First-principles data

DFT (LDA) predicts that the (010) surface of Ga3AsSb2 (space group Imm2) (12.9 Å film) has an electron affinity (EA) of 4.5 eV.
optB88-vdW predicts that Hf6ZrTiN8 (space group Cm) (remark: doubtful: it includes the strain energy of another functional's geometry) has a Hf3ZrN4–Hf3TiN4 mixing energy (Imm2 endmembers as reference) of 2.898 meV/atom.
DFT (LDA) gives the (11-20) Pb5S3SeTe surface (space group R3m) (film 8.6 angstroms in thickness) an E_vac − E_VBM of 4.9 eV.
DFT-PBEsol gives a neutral lattice vacancy in elemental selenium (space group P3121) (27-atom supercell at -1% equibiaxial strain parallel to (0001), pure elements as reservoirs) (remark: doubtful) a formation enthalpy of 1.2 eV.
PBE+D4 gives AlInGa6Sb8 (space group F-43m) (remark: doubtful: it includes the strain energy of another functional's geometry) a heat of formation of -0.1 eV per atom.
PET-MAD-S 1.6 (machine-learned potential) gives MgCdO2 (space group P4/mmm) a Hill-averaged shear modulus G_H of 74.03 GPa, a Hill-averaged Young's modulus of 190.6 GPa, a CdO–MgO mixing energy (Fm-3m endmembers as reference) of 142.2 meV/atom, a Poisson's ratio from the Hill-averaged bulk and shear moduli of 0.287, a longitudinal wave speed c_L in a polycrystal of 6.392 km/s and a speed of sound (shear waves, polycrystal) of 3.494 km/s.
HSE06+D3(BJ) gives CdZn2O3 (space group P3m1) a calculated largest eigenvalue gap in the neighborhood of the Fermi level of 1.519 eV and a calculated HOMO-LUMO gap of 1.519 eV.
DFT-PBE gives KAgTe (space group P4/nmm) a calculated band gap of 0.8 eV.
DFT (LDA) predicts that hexagonal zinc(II) sulfide (-0.5% biaxial strain in the (0001) plane) has a calculated largest eigenvalue gap in the neighborhood of the Fermi level of 1.828 eV and a calculated HOMO-LUMO gap of 1.828 eV. Experiment gives unstrained ZnS (2H, P63mc) a band gap of 3.91 eV (2 K, gap at Gamma).
DFT (LDA) gives Ba2Se3S (space group Pc) a speed of sound (shear waves, polycrystal) of 1.602 km/s and a Debye temperature from elastic constants of 172.9 K.
DFT-PBE gives neutral antisite Al on the Ga sublattice (site 1 of 2) in GaAlN2 (space group P3m1) (32-atom simulation cell) a mean outward relaxation of the nearest neighbours around the defect of -0.049 angstrom and a maximum host-atom displacement Δr_max of 0.062 angstrom.
PET-MAD-S 1.6 (machine-learned potential) gives InGa2Al2As5 (space group R3m) a Hill-averaged shear modulus G_H of 36.66 GPa, a Hill-averaged Young's modulus of 92.18 GPa, a single-crystal elastic constant C11 of 117.6 GPa, a single-crystal elastic constant C12 of 38.59 GPa, a single-crystal elastic constant C13 of 31.37 GPa and a single-crystal elastic constant C33 of 131.7 GPa.
DFT-PBE gives the (110) NaCl-type tin monoarsenide surface (film 10.1 angstroms in thickness) a work function φ of 4.6 eV.
PET-OMAD-S (machine-learned potential) predicts that aluminium arsenide has a K_0 of 68 GPa. When it is measured, the bulk modulus is 77 GPa (zincblende).
DFT-r2SCAN gives TaMoC2 (space group P-6m2) a density of states within about 0.4 eV of the Fermi energy of 0.497 states/eV per atom.
DFT-PBEsol predicts that the (001) rutile vanadium(IV) oxide surface (space group P42/mnm) (film 4.2 angstroms in thickness) has a surface formation energy of 1.6 J/m^2.